Simulation summary

When w-AlN:La with La at 16.7% of cation sites (Al$_{40}$La$_{8}$N$_{48}$ SQS (one configuration), (0001) film strained biaxially by -1%, homogeneous +P to -P or reverse switching through the layered hexagonal structure) is calculated with DFT-PBEsol (remark: not checked against measurements), the ferroelectric switching barrier is 444.1 meV per formula unit, the ΔE(reversed − initial), same dopant site occupancy is 10.6 meV per formula unit and the spontaneous polarization P$_{s}$ (half the switched charge along c) is 125.8 μC/cm².
We ran DFT-r2SCAN on polar orthorhombic (Pca21) Hf$_{0.5}$Zr$_{0.5}$O$_{2}$ with Ca on 3.12% of the cation sites and compensating vacancies on 1.56% of the O sites ((111) film, -3% biaxial strain, one Zr$_{16}$Hf$_{15}$CaO$_{63}$ SQS, lowest-barrier unconstrained switching path found, 32 f.u.) (remark: not checked against measurements) and found that its ferroelectric switching barrier is 24.0 meV per formula unit.
When w-Al$_{0.67}$Sc$_{0.33}$N:La with La at 16.7% of cation sites ((0001) film, -2% biaxial strain, one Al$_{24}$Sc$_{16}$La$_{8}$N$_{48}$ SQS, lowest-barrier unconstrained switching path found, 48 f.u.) is calculated with r²SCAN+rVV10 (remark: not checked against measurements), the ferroelectric switching barrier is 37.6 meV per formula unit.
We ran DFT (LDA) on polar orthorhombic (Pca21) HfO$_{2}$ with Ce on 6.25% of the cation sites ((001) film, +2% biaxial strain, one Hf$_{30}$Ce$_{2}$O$_{64}$ SQS, lowest-barrier unconstrained switching path found, 32 f.u.) (remark: not checked against measurements; the path passes a structure below both polar states; its saddle is one of uniform reversal) and found that its ferroelectric switching barrier is 22.7 meV per formula unit.
We ran DFT (LDA) on polar orthorhombic (Pca21) ZrO$_{2}$ with Ti on 6.25% of the cation sites ((111) film, -1% biaxial strain, one Zr$_{30}$Ti$_{2}$O$_{64}$ SQS, lowest-barrier unconstrained switching path found, 32 f.u.) (remark: not checked against measurements) and found that its ferroelectric switching barrier is 30.1 meV per formula unit.
When polar orthorhombic (Pca21) Hf$_{0.5}$Zr$_{0.5}$O$_{2}$ with Sn on 18.8% of the cation sites (zero stress, single Hf$_{13}$Zr$_{13}$Sn$_{6}$O$_{64}$ SQS, homogeneous polarization switching via the tetragonal phase) is calculated with r²SCAN+rVV10 (remark: not checked against measurements), the ferroelectric switching barrier is 52.2 meV per formula unit, the ΔE(reversed − initial), same dopant site occupancy is 1.9 meV per formula unit and the spontaneous polarization P$_{s}$ (half the switched charge along c) is 46.7 μC/cm².
When polar orthorhombic (Pca21) ZrO$_{2}$ with Gd on 6.25% of the cation sites and compensating vacancies on 1.56% of the O sites (biaxially strained (+2%) (001) film, single Zr$_{30}$Gd$_{2}$O$_{63}$ SQS, coherent polarization reversal by exchange of the polar and nonpolar spacer layers) is calculated with HSE06 on r²SCAN+rVV10 geometries (remark: not checked against measurements; the path passes a structure below both polar states; may be too low, as this method's own top may lie elsewhere), the ferroelectric switching barrier is 5.3 meV per formula unit.
When polar orthorhombic (Pca21) ZrO$_{2}$ with Si on 6.25% of the cation sites ((001) film, -3% biaxial strain, one Zr$_{30}$Si$_{2}$O$_{64}$ SQS, lowest-barrier unconstrained switching path found, 32 f.u.) is calculated with HSE06 on r²SCAN+rVV10 geometries (remark: not checked against measurements; the path passes a structure below both polar states), the ferroelectric switching barrier is 11.9 meV per formula unit.
When polar orthorhombic (Pca21) Hf$_{0.5}$Zr$_{0.5}$O$_{2}$ with Al on 6.25% of the cation sites and compensating vacancies on 1.56% of the O sites ((001)-oriented film at 0% epitaxial strain, biaxial, one Hf$_{15}$Zr$_{15}$Al$_{2}$O$_{63}$ special quasirandom structure, uniform switching through the t-phase) is calculated with HSE06 on r²SCAN+rVV10 geometries (remark: not checked against measurements; the tetragonal structure is distorted), the ferroelectric switching barrier is 44.2 meV per formula unit.
When (Zn, V)-codoped w-AlN with Zn on 25% and V on 12.5% of cation sites (fully relaxed, one Al$_{30}$Zn$_{12}$V$_{6}$N$_{48}$ SQS, lowest unconstrained polarization switching pathway found for 48 f.u.) is calculated with DFT-r2SCAN (remark: not checked against measurements), the ferroelectric switching barrier is 65.7 meV per formula unit.
When w-AlN:Cr with Cr at 4.17% of cation sites (zero external stress, single Al$_{46}$Cr$_{2}$N$_{48}$ SQS cell, concerted ferroelectric switching via layered hexagonal geometry) is calculated with DFT-PBEsol (remark: not checked against measurements), the ferroelectric switching barrier is 161.9 meV per formula unit and the ΔE(reversed − initial), same dopant site occupancy is 0.0 meV per formula unit.
We ran DFT (LDA) on w-AlN:Y with Y at 16.7% of cation sites (zero external stress, single Al$_{40}$Y$_{8}$N$_{48}$ SQS cell, concerted ferroelectric switching via layered hexagonal geometry) (remark: not checked against measurements) and found that its ferroelectric switching barrier is 192.1 meV per formula unit and its ΔE(reversed − initial), same dopant site occupancy is 4.8 meV per formula unit.